| compound | space group | system | functional | result |
|---|---|---|---|---|
| HfZrTiS6 | Cm, monoclinic | two-dimensional structure, 2 layers | r2SCAN+rVV10 | calculated minimum direct energy gap 0.880 eV |
| monoclinic AgSbSe<sub>3</sub> | No. 12 | neutral Se-on-Ag antisite defect (Se<sub>Ag</sub>), 30-atom host supercell, chemical potentials taken from the elemental phases | DFT-LDA | formation energy E<sub>f</sub> 0.6 eV |
| orthorhombic VRuPtNi | No. 47 | Ti dopant on a vanadium site (Ti<sub>V</sub>), 1-in-8 replacement | r2SCAN meta-GGA | density of states N(E) averaged over approximately E<sub>F</sub> ± 0.4 eV 0.860 states/eV per atom |
| orthorhombic Ti<sub>3</sub>GeN | No. 63 | neutral Ti vacancy defect (Vac<sub>Ti</sub>) (15-fold site), 30-atom host supercell, chemical potentials taken from the elemental phases | DFT (PBEsol) | formation energy E<sub>f</sub> 3.5 eV |
| Nb2CN | P63/mmc | (11-20) surface, 6.2 Å film | DFT (PBEsol) | specific surface energy 2.6 J m⁻² |
| scheelite-type yttrium orthovanadate | - | Te dopant on a vanadium site (Te<sub>V</sub>), 1-in-4 replacement | M06-2X | calculated energy gap between occupied and unoccupied states 4.865 eV; cell spin magnetic moment 1 μB; largest local magnetic moment (spin contribution) 0.376 μB |
| (001) cubic MgS<sub>2</sub> surface | No. 205 | film thickness 12.1 Å | HSE06 hybrid DFT | mean nearest-neighbor separation 2.231 Å; height difference between the highest and lowest nuclei in the film 10.49 Å; min. internuclear distance 2.069 Å |
| tetragonal RbHI<sub>2</sub> | No. 140 | - | DFT (PBEsol) | calculated E<sub>gap</sub> 3.8 eV |